V6O7F5 (Amm2), Amm2 order with 60% unlike pairs by WC (remark: doubtful: it includes the strain energy of another functional's geometry) => total energy minus that of the Amm2 configuration in which 62% of pairs are unlike -0.005 meV per atom